rhombohedral Mg2O6SbY (space group R3, No. 146) / r2SCAN+D3(BJ) / lowest optical phonon frequency at Γ (imaginary shown as negative) 176.2 cm-1 / mean clamped-ion dielectric constant 3.539 / directionally averaged long-wavelength refractive index 1.881 / birefringence (n_e − n_o) -0.028
orthorhombic RuTi3 (space group Immm, No. 71), -1% biaxial strain in the (001) plane / r2SCAN / lowest optical phonon frequency at Γ (imaginary shown as negative) 174.9 cm-1
tetragonal CuNiZn2 (space group P4/mmm, No. 123) / PET-OMat-S (machine-learned potential) / lowest optical phonon frequency at Γ (imaginary shown as negative) 139.7 cm-1
Pb5S3Se2 (space group R-3m), -4.5% uniaxial strain along [0001], other dimensions held / r2SCAN / lowest optical phonon frequency at Γ (imaginary shown as negative) 33.54 cm-1